| crystal | symmetry | case | method | mid-gap defect formation energy in the most favourable chemical-potential limit [eV] |
|---|---|---|---|---|
| InAlO3 | Pnma | point defect Si_Al | the study of a defect (r²SCAN+rVV10, against HSE06's band edges) | -0.97 |